We ran DFT-LDA on Sn5Ge3O8 (P4mm) (P4mm order with 33% unlike pairs) and found that its calculated band gap is 0.3 eV. We ran PBEsol+DMFT on MnZn4Cd2 (I4/mmm) (remark: not the ground state) and found that its calculated band gap is 0.0 eV. When Ca3In2O6 (I4/mmm) (under 12 GPa pressure) is calculated with RS-DDH, the calculated band gap is 3.4 eV. When Sc6GeTe3Se2 (C2/m) (on the lattice of Y6GeTe3Se2) is calculated with DFT (PBEsol), the calculated band gap is 0.0 eV. When α-CO (under 1.5 GPa pressure) is calculated with HSE06+D3, the calculated band gap is 7.6 eV. When K2GaBSe4 (Ama2) is calculated with HSE06 hybrid DFT, the calculated band gap is 1.7 eV. We ran PBE0@PBE on MgZn2InGaO6 (Pm) ((001)-plane biaxial strain: +1%) (remark: doubtful: the step to a band edge, which was taken from another method's bands, may not hold here) and found that its calculated band gap is 3.4 eV. When HfCuGa (P-62m) is calculated with OFR2, the calculated band gap is 0.0 eV. When Si2CN4 (Aea2) ((010)-plane biaxial strain: -1.5%) is calculated with WC, the calculated band gap is 4.3 eV. When MgY2SnO6 (P-6m2) is calculated with HSE06 hybrid DFT, the calculated band gap is 2.5 eV. When Na6AsPS8 (Pm) (+2% strain applied along the [001] axis) is calculated with DFT (PBEsol), the calculated band gap is 2.1 eV. We ran HSE06+D3 on GaSBr (Amm2) and found that its calculated band gap is 3.5 eV. When BaRuAs (P4/nmm) is calculated with PBEsol+DMFT, the calculated band gap is 0.0 eV. When α-SnSe (Pnma) (+1.5% strain applied along the [001] axis) is calculated with HSE06 hybrid DFT, the calculated band gap is 1.1 eV. In the lab, unstrained SnSe (B29, Pnma) shows a band gap of 0.88 eV. When ordered HgSe0.8Te0.2 (P3m1) (-1.5% strain applied along the [0001] axis) is calculated with HSE03, the calculated band gap is 0.0 eV. We ran rSCAN on gamma-ZrH (P42/mmc) ((001)-plane biaxial strain: +1.6%) and found that its calculated band gap is 0.0 eV.